Within MACE-MPA-0 (machine-learned potential), Ag2Au intermetallic (I4/mmm, No. 139) is found to have a volume of 18.0 Å³ per atom.
LaAu4Sn intermetallic (P6/mmm, No. 191) was studied in PBEsol, where its elastic constant C33 equals 113.5 GPa, its elastic constant C44 equals 10.10 GPa, its Poisson's ratio (Hill average) equals 0.432, its longitudinal speed of sound in a polycrystal equals 2.978 km/s, its transverse speed of sound in a polycrystal equals 1.032 km/s and its elastic Debye temperature equals 125.5 K.